PBEsol on rescaled r²SCAN geometries predicts that a free-standing 0.67 nm thick (111) film of Ir in Fm-3m (3 atomic layers, with 7.8 N atoms/nm² adsorbed in an ordered layer on the top face, 300 K, current along [10-1]) (remark: not checked against measurements) has a ballistic-limit G/W of 11.5 G₀/nm, a ballistic conductance per unit cross-sectional area of 1.34 ×10¹⁵ S/m², an area-normalized ballistic conductance relative to bulk of 0.654, a fraction of bulk conductivity at the same constant scattering time of 0.409 and a ballistic conductance relative to the clean film along the same crystal direction of 0.627.

DFT (r2SCAN) gives a suspended (010)-oriented film, 1.84 nm in thickness, of NiSi in Pnma, #62 ([100] transport, 11 ML slab, 300 K) (remark: not checked against measurements) a width-normalised ballistic conductance for a chemical potential shift of -0.2 eV of 12.6 G₀/nm, a width-normalised ballistic conductance for a chemical potential shift of -0.1 eV of 13.3 G₀/nm, a width-normalised ballistic conductance for a chemical potential shift of +0.1 eV of 14.1 G₀/nm and a width-normalised ballistic conductance for a chemical potential shift of +0.2 eV of 14.1 G₀/nm.